DFT results

At the DFT (r2SCAN) level, the Ti impurity in a Σ7 [$\bar{1}$11](321) symmetric tilt boundary of FCC Ir (1.21 solute atoms per nm²) (remark: this method missed its lab check; the solute's site lies off the boundary plane) shows an impurity segregation energy at its preferred segregation site, relative to its preferred site in bulk iridium (negative if bound) of -0.03 eV.
At the r2SCAN+rVV10 level, the reaction Zr* + 4 F* + 4 Htfac(g) → Zr vacancy + Zr(tfac)4(g) + 4 HF(g) (tfac = trifluoroacetylacetonate) at a top Zr atom (originally bonded to 6 F; already out on the surface, 6.4 Å from its lattice site) on fluorinated monoclinic ZrO$_{2}$($\bar{1}$11) surface at a F coverage of 18.0 nm⁻² (in a rebuilt form of the surface, 1.33 nm² cell) (remark: this method missed its lab check on which materials etch; the surface has many rebuilt forms, and lower ones may exist; the surface is metastable, as it has a lower form) shows an overall reaction energy per atom removed of 2.25 eV.
According to r2SCAN ΔSCF on r2SCAN+rVV10 geometries, an O atom (in CHO2; bonded to C, and to Y of the surface) of reacted HCOOH (split into CHO2 (on Y) and H (on O)) on hydroxylated bixbyite Y2O3(111), with 3.1 bridging OH per nm² (coverage 0.52 per nm²) (remark: not checked against measurements; other products may be lower) has a ΔBE(O 1s) vs. O bonded to C in HCOOH(g) of -2.60 eV, an initial-state term of ΔE$_{B}$(O 1s) relative to O attached to C in HCOOH gas of -0.77 eV and a final-state effect on the O 1s core-electron binding energy shift from O bonded to C in gaseous HCOOH of -1.83 eV.
At the r2SCAN+rVV10 level, initially bare InP(110), after adsorbing 16.3 Br per nm² (1.47 nm² cell) (remark: a lower structure may exist; a rebuilt layer, which a real surface needn't reach; from a provisional projection) shows a ⟨ICOHP⟩ of intact In–P back bonds, before modification, surface In sites taking up 1 added Br of -4.34 eV and a final-state average ICOHP of the unbroken back bonds to P of surface In atoms having 1 added Br neighbors of -4.08 eV.